Simulation summary

Mo (110), bare, reaction GaCl3 → GaCl2* + Cl* at a full inhibitor layer of aniline (bound by aniline → C6H6N* + ½ H2; 2.6 per nm²), 10 Pa gas pressure, 1.54 nm² cell
functional: transition-state theory on r2SCAN+rVV10
remark: not checked against measurements; from a constrained structure, not a true saddle; the inhibitors move aside, over an unknown barrier; with estimated vibrations
Arrhenius activation energy of the reaction from the adsorbed state (250 °C): 0.83 eV
log10 of the prefactor of the reaction from the adsorbed state in s⁻¹ (250 °C): 13.1
log10 of the rate constant of the reaction from the adsorbed state in s⁻¹ (250 °C): 5.1
log10 of the reverse rate constant in s⁻¹ (250 °C): 10.0
log10 of the forward rate per site in s⁻¹, ignoring the reverse reaction (250 °C): 4.2

Pd_2 cluster on α-cristobalite SiO2(101) with 4.9 single silanols per nm², most stable cluster geometry obtained, surface reaction not included
functional: GGA-PBEsol
remark: the same calculation in r2SCAN+rVV10 missed its lab check; a cluster changed between flat and heaped in this method
binding energy per atom against isolated adatoms (positive if bound): 0.19 eV
energy to detach one atom as an isolated adatom: 0.38 eV
energy per atom relative to the bulk metal: 2.65 eV
binding energy per atom against free atoms (positive if bound): 1.79 eV

indium zinc oxide (amorphous, 2 In per 1 Zn), O atom (bonded to 2 In and 1 Zn; to 3 In and 1 Zn without the defect; 1.66 Å from the defect) at interstitial H (charge -1; as a hydroxyl; nearest metals In at 2.5 Å, Zn at 2.6 Å, In at 2.7 Å, In at 2.9 Å and In at 2.9 Å)
functional: r²SCAN
remark: not checked against measurements; a learned potential made the glass; it may ionize in a larger cell; metals trap two of the electrons, and in HSE06 such forms are almost never as stable as charge +1; includes a lasting rearrangement of the glass; without the cell's charged background, about 0.2 eV higher per unit of positive charge; with the core hole its sign may differ
initial-state O 1s binding-energy shift (relative to its element's mean in the defect-free film): 0.05 eV
initial-state O 1s binding-energy shift (relative to the same atom without the defect): -0.73 eV

layered hexagonal (held flat) Al0.75Sc0.25N with Gd on 4.17% of the cation sites, stress-free, one quasi-random Al34Sc12Gd2N48 cell
functional: GGA-PBEsol
remark: not checked against measurements
lattice constant a: 3.429 Å
lattice constant c: 4.308 Å

dissociation of RhS⁺ in vacuum into a neutral rhodium atom and a singly charged sulfur cation
functional: ωB97M-V//ωB97X-D3(BJ)
remark: not checked against measurements; a ground state's spin is unsure; an atom's spin-orbit lowering may be too small
dissociation energy at 0 K: 5.67 eV

rutile tin dioxide in P42/mnm, tetragonal, pair made of substitutional gallium on the tin site and a hydrogen interstitial defect (Ga(Sn)–H(i)), lowest-energy structure taken separately for each charge
functional: HSEsol
remark: not checked against measurements
lowest principal value of the elastic dipole (positive if it expands the crystal) (charge 0): -9.3 eV
middle principal value of the elastic dipole (positive if it expands the crystal) (charge 0): -6.9 eV
highest principal value of the elastic dipole (positive if it expands the crystal) (charge 0): 4.0 eV

Si2N2O in Cmc21, P on Si's site next to interstitial H, charge -1, spin 1/2, about C1 symmetry, nucleus: O with 1 P at 1.63 Å and 1 Si at 1.64 Å, 1.63 Å from the atom with the most spin
functional: r2SCAN on HSE06 geometries
remark: this charge is never the stable one; in a test radical the isotropic part was over 25% off the all-electron value
isotropic ¹⁷O hyperfine coupling a: -13.7 MHz
axial ¹⁷O hyperfine coupling b (A∥ = a + 2b): -9.21 MHz

amorphous 2:1:1 indium-gallium-zinc oxide, O atom (bonded to 2 In, 1 Ga and 1 Zn; 3.72 Å from the defect) at an O vacancy (charge +2; the missing O was bonded to 3 In and 1 Zn; nearest metals In at 2.2 Å, In at 2.2 Å, In at 2.4 Å, Zn at 2.9 Å and In at 3.6 Å)
functional: HSE06 on r2SCAN geometries
remark: such values missed their lab check; a learned potential made the glass; includes a lasting rearrangement of the glass
quadrupole coupling C_Q of ¹⁷O: 1.06 MHz

the third transition state in the aqueous cleavage of the Si-O bond of Si(OH)3-OSn(OH)3 (a cluster model of a silicate of Sn) by H3PO4, 3 further explicit waters, etchant at 1 mol/L, associative path; at this point: H transfer
functional: ωB97M-V/SMD//B3LYP-D4
Si-O Wiberg bond order (bond to the leaving group): 0.64
intrinsic atomic orbital charge on the central Si: 1.87 e
intrinsic atomic orbital charge on the leaving O: -0.93 e

amorphous In-Ga-Zn oxide (In:Ga:Zn = 4:1:1), In atom (neighbours O at 2.13, 2.17, 2.17, 2.22, 2.24 and 2.38 Å; nearest metal Zn at 2.80 Å; 3.72 Å from the defect) at an O vacancy holding one H (charge 0; as H on metal; the missing O was bonded to 3 In and 1 Zn; nearest metals Zn at 1.6 Å, In at 2.1 Å, In at 2.2 Å, In at 3.6 Å and In at 3.6 Å)
functional: HSE06 on r2SCAN geometries
remark: a learned potential made the glass; this form is never the stable one in HSE06
net s spin on the atom (in its PAW sphere): 0.002 electrons
net p spin on the atom (in its PAW sphere): 0.002 electrons
net d spin on the atom (in its PAW sphere): 0.001 electrons

bare Ta(110), ordered monolayer of the phosphonic acid C12H27O3P (R-PO(OH)2 → RPO3* + H2, R = dodecyl), 5.21 molecules per nm², 2 per cell
functional: r2SCAN+rVV10 on rev-vdW-DF2 geometries
remark: not checked against measurements
reaction energy per molecule (from the uncoated surface and the gas, negative if favourable): -4.89 eV
work function of the uncoated surface: 5.02 eV

gaseous SiH3O, name: siloxy radical
functional: B2GP-PLYP-D3(BJ)//ωB97X-D3(BJ)
remark: not checked against measurements
vertical ionization energy: 11.51 eV
adiabatic ionization energy (the cation is rearranged): 6.11 eV
vertical electron affinity: 2.73 eV
anion vertical detachment energy: 3.66 eV

hydrogenated amorphous silicon nitride (SiN:H) with 20% H (modelled as Si44N62H26), one CO2 molecule, at one cell's lowest site, centred 1.85 Å from the nearest atom of the undisturbed glass, closest contact O to H 2.11 Å, at rest
functional: r2SCAN+rVV10
remark: the glass is a bond-switching model; for the intact gas, which may also react with the glass
harmonic wavenumber of the guest with the glass held still (7th highest mode): 170 cm-1
harmonic wavenumber of the guest with the glass held still (8th highest mode): 130 cm-1
harmonic wavenumber of the guest with the glass held still (9th highest mode): 120 cm-1

SiO2 on Si0.5Ge0.5(001) strained to Si, Si atom (bonded to 1 O at 1.59 Å, 1 Si at 2.30 Å and 1 Ge at 2.33 Å; 0.0 Å from the defect's centre; 1.0 Å into the Si0.5Ge0.5 from the interface) at a Si dangling bond (backed by one Ge, one O and one Si) (charge +1; 1.0 Å into the Si0.5Ge0.5 from the interface) in a stack
functional: HSE
remark: one small model of the interface; the alloy is an ordered stand-in
intrinsic-atomic-orbital (IAO) charge of Si (ground state): 0.89 e

wurtzite AlN co-doped with Zn (8.33% of cation sites) and Ta (4.17% of cation sites), stress-free, Al42Zn4Ta2N48 SQS supercell, one configuration
functional: LDA
remark: the same calculation in r2SCAN+rVV10 missed its lab check
electromechanical coupling kt²: 9.0 %

2×1 reconstruction of the Si0.5Ge0.5 (100) surface terminated with one hydrogen per dimerized atom, SiH2Cl2 adsorbed, slab cell with a surface area of 1.22 nm²
functional: HSE06-D3(BJ)//r2SCAN+rVV10
remark: not checked against measurements; one random arrangement of the alloy
molecular adsorption energy (negative if bound): -0.45 eV